DFT results

Within Stillinger-Weber (force field), Cd2Zn4S2TeSe3 (C2) is found to have a θD from elastic constants of 222.8 K.
Within r2SCAN+SOC, CaZn2GaAl(100) surface (I-4m2) (8.1 Å slab) (remark: doubtful) is found to have a density of states within about 0.2 eV of the Fermi energy of 0.388 states/eV per atom.
Within optB88-vdW, MgScGa(10-10) surface (P63/mmc) (8.2 Å slab) is found to have a WF of 3.9 eV.
The V_O (q = 0) defect in alpha-cristobalite silicon(IV) oxide (P41212) (24-atom supercell) was studied in r²SCAN, where its mean outward relaxation of the nearest neighbours around the defect equals -0.288 angstrom and its largest atomic shift in the host crystal equals 0.899 angstrom.
Within r²SCAN, the V_Cd (q = 0) defect (site 3 of 7) in Cd7ZnSeTe7 (R3m) (48-atom supercell) is found to have a mean outward relaxation of the nearest neighbours around the defect of -0.266 angstrom and a largest atomic shift in the host crystal of 0.288 angstrom.
Within r2SCAN-L, Hf2WIrO8(010) surface (Cmm2) (10.2 Å slab) is found to have a density of states within about 0.2 eV of the Fermi energy of 0.185 states/eV per atom.
Within r2SCAN+rVV10, Pb4SSe2Te(110) surface (P4/mmm) (15.4 Å slab) is found to have a conduction band minimum below the vacuum level of 3.8 eV.
The Lu_Ti defect (11-fold site) in Ti2Sn (P63/mmc) (doped with 8.33% lutetium) was studied in HSE12s (remark: doubtful: the average over energy may be far from the value at the Fermi level itself, and can even change the other way), where its density of states within about 0.4 eV of the Fermi energy equals 0.520 states/eV per atom.
V6W5Mo(001) surface (Immm) (6.4 Å slab) was studied in r2SCAN+SOC, where its WF equals 4.9 eV.
Within PBEsol, In3GaP2Sb2 (P3m1) is found to have a B0 of 54 GPa.
Cd3Zn4S4Se3 (R3m) was studied in revM11, where its calculated max. energy gap near EF equals 6.571 eV and its calculated HOMO-LUMO gap equals 6.571 eV.
The Pd_Cu defect (site 1 of 2) in kesterite CZGeS (on 1 of 8 sublattice sites) was studied in SCAN+rVV10 (remark: doubtful), where its total spin moment ms of the cell equals 0.407 Bohr magnetons and its maximum atom-resolved spin moment equals 0.199 Bohr magnetons.
Within revTPSS, CaMg2S3(11-20) surface (P-3m1) (9.4 Å slab) is found to have a conduction band minimum below the vacuum level of 2.5 eV.
ordered GeSe0.25S0.75 (Cm) was studied in HSE06, where its calculated VBM–CBM gap equals 1.0 eV.
The Pt_Cu defect in chalcopyrite copper indium selenide (I-42d) (on 1 of 8 sublattice sites) was studied in vdW-DF3-opt1, where its energy of substitution equals 1.3 eV.
Within r²SCAN, Ti2CAs(11-20) surface (R-3m) (4.8 Å slab) is found to have a density of states within about 0.2 eV of the Fermi energy of 0.498 states/eV per atom.